Simulation summary

We ran PBEsol on Ru₄NbTi₃(110) surface (P4/mmm) (6.5 Å film) and found that its surface energy is 2.72 J/m2.